First-principles data

Zr diffusion along the (10-11)[1-210] symmetric tilt grain boundary in hcp Ru by r2SCAN (remark: this method missed its lab check) -> segregation energy from its most stable site in bulk Ru (negative if bound) -0.59 eV